Simulation summary

When monoclinic TlInBi2F8 in Cm, #8 is calculated with PBE, the ΔH_mix relative to TlBiF4 (P21) and InBiF4 (P21) is 0.513 meV atom⁻¹.